Calculated properties

compound; symmetry; functional; magnetic anisotropy energy [meV per magnetic atom]
Cr2Rh5Ir; Amm2; r2SCAN + SOC; 0.78
FePd6Au5; Cmmm; r2SCAN + SOC; 0.12
K2GeVF6; P-1; r2SCAN + SOC; 0.0008
Sr2BiFeO6; Fm-3m; r2SCAN + SOC; -1.0
MgTi2VO6; R3; r2SCAN + SOC; -0.017
NbMnRuAl; F-43m; r2SCAN + SOC; -0.14
MnSi(BO3)2; R-3; r2SCAN + SOC; 0.0098
NaCrCl4; C2/c; r2SCAN + SOC; 0.011
MnSnRuO6; P42nm; r2SCAN + SOC; 1.1
TaNb2VTe8; R3m; r2SCAN + SOC; -3.4
CrPO4·H2O; C2/c; r2SCAN + SOC; 0.027
CaCoAs2; P4/nmm; r2SCAN + SOC; 0.27